Computed values

formula & space group & system & theory & remark & median optical transition energy E$_{med}$ [eV] \\
\hline
MgCd$_3$SeTe$_3$ & P3m1, #156 & (0001) plane strained biaxially by -3.6% & HSE06+BSE & - & 4.341 \\
MgGa$_2$GeO$_6$ & R3, #146 & - & HSE06+BSE & - & 9.767 \\
Sr$_2$Ca$_2$Bi$_2$Se & I4/mmm, #139 & at p = 2 GPa & r2SCAN & - & 3.229 \\
ZrSe3 & P21/m & - & r²SCAN-L & - & 3.992 \\
SnGe3Se3Te & Amm2 & +1% biaxial strain in the (100) plane & mBJ & - & 2.024 \\
Y2SiCrO8 & I-4 & - & PBEsol & - & 4.926 \\
Ba$_2$Ca$_4$TiO$_8$ & I4/mmm, #139 & using the Ba$_2$Sr$_4$TiO$_8$ cell parameters & PBEsol & - & 7.091 \\
PbSiO3 & Pmmn & - & r²SCAN+rVV10 & - & 7.735 \\
PdGeS & Pca2$_1$, #29 & (010) plane strained biaxially by -0.75% & HSE06+BSE & - & 2.532 \\
Na2BeGeAs2 & P3m1 & - & AK13 & - & 4.739 \\
Ba2MgMoO6 & Fm-3m & - & PBEsol & doubtful & 7.665 \\
ThTlCuSe3 & Cmcm & - & Hartree-Fock & - & 10.97 \\